Computed values

According to PET-OMat-S (machine-learned potential), the neutral Sb vacancy (V(Sb)) (site 1 of 3) in Ba2 Cu3 Pd1 Sb4 in No. 115 (30-atom supercell, elemental reference states) has a formation energy of 0.78 eV.
At the mBEEF level, an Y dopant on a Ta site (Y(Ta)) (site 3 of 3) in Se2 Ta1 in No. 187 (with 6.25% yttrium) (remark: doubtful: the cells may differ in a second way, such as a distortion that only some of them made, so their differences needn't come from the stated change) shows a density of states within about 0.4 eV of the Fermi level of 0.534 states/eV per atom.
At the r²SCAN level, Ge2 Pt1 Ti6 in No. 189 shows a density of states within about 0.2 eV of the Fermi level of 0.859 states/eV per atom.
According to r2SCAN+SOC, a Cd dopant on a Mg site (Cd(Mg)) in Ir2 Mg1 Sc3 in No. 123 (site fraction 1/4) has a substitution energy of -0.47 eV.
At the GGA-PBEsol level, K1 Te2 Tl1 in No. 140 shows a volume of 33.6 Å³/atom.
At the HISS level, the neutral Ta vacancy (V(Ta)) (next to 3 S and 3 Se) in Mo2 S3 Se5 Ta2 in No. 156 (36-atom host supercell) shows a density of states within about 0.4 eV of the Fermi level of 0.233 states/eV per atom.
At the HSE06 level, the (100) surface plane of Al4 As3 Ga1 P2 in No. 44 (7.9 Å slab) shows a mean distance to the nearest neighbour of 2.376 Å, a distance between the film's outermost nuclei of 6.672 Å and a shortest distance between two atoms of 2.330 Å.
According to r²SCAN, N7 Ti2 Zr5 in No. 166 has a density of states within about 0.4 eV of the Fermi level of 0.349 states/eV per atom.
At the HSE06 level, a Hf dopant on a Zr site (Hf(Zr)) (14-fold site) in Si3 Zr5 in No. 69 (site fraction 1/20) shows a substitution energy of 0.21 eV.
According to HSE06, Al substituting for Mn in TlCuMnSe2 in I-4m2 (1 in 5) (remark: not the ground state; doubtful: the moment doesn't fit the electron count, so bands are partly filled on this k-mesh) has a computed widest gap near the Fermi level of 1.449 eV, a computed gap between filled and empty levels of 0.000 eV, a net spin moment of the cell of 19.75 μB and a largest spin moment on one atom of 4.388 μB.
At the GGA-PBEsol level, Al5 Ga2 N7 in No. 44 shows a shear modulus (Hill average) of 114.4 GPa, a Young's modulus (Hill average) of 287.5 GPa, a Poisson's ratio (Hill average) of 0.257 and a Vickers hardness (empirical estimate) of 17.27 GPa.
At the r2SCAN+SOC level, a free-standing 2D crystal of Br6 Ge1 Mn2 in No. 12 (1L) shows a net magnetic moment of 1.11 μB/atom.
According to PET-OMat-S (machine-learned potential), neutral interstitial Na (Na(i)) in F6 Na1 Pt1 Rb1 in No. 149 (27-atom supercell, elemental reference states) has a formation energy of -2.47 eV.
At the rVV10 level, Au substituting for Sn in 4H-SnS2 in P63mc (1 in 18) shows a net spin moment of the cell of 1 μB and a largest spin moment on one atom of 0.247 μB.
According to r²SCAN, a Si dopant on a S site (Si(S)) in In1 S1 in No. 58 (site fraction 1/16) has a substitution energy of 2.99 eV.
According to PET-OMat-S (machine-learned potential), Mo4 V1 in No. 12 has a volume of 15.3 Å³/atom.
At the GGA-PBEsol level, N1 Sc1 Sn1 Ti1 in No. 186 shows a bulk modulus of 136 GPa.
According to MACE-MPA-0 (machine-learned potential), the (100) surface plane of K1 Rb1 S4 Sb2 in No. 5 (15.2 Å slab) has a surface energy of 0.21 J/m2.
At the HISS level, the (100) surface plane of As4 Cd2 Ge1 Sn1 in No. 121 (14.7 Å slab) shows a computed smallest direct gap of 0.557 eV.
According to r2SCAN+SOC, a neutral W antisite on the Nb site (W(Nb)) in Nb1 Ta2 W5 in No. 25 (32-atom host supercell) has a density of states within about 0.4 eV of the Fermi level of 0.723 states/eV per atom.
According to r²SCAN, the neutral Ti vacancy (V(Ti)) in N4 Ti1 Zr3 in No. 65 (32-atom supercell, elemental reference states) has a formation energy of 2.56 eV.
According to r²SCAN, Al1 C3 Hf4 in No. 194 has a lattice constant a of 3.287 Å and a lattice constant c of 24.91 Å.
According to SOGGA, Ce1 Cs2 I6 in No. 164 has a formation energy of -1.53 eV/atom.
At the GGA-PBEsol level, the neutral Al vacancy (V(Al)) (site 3 of 4) in Al6 As5 P1 in No. 8 (36-atom supercell, elemental reference states) shows a formation energy of 4.34 eV.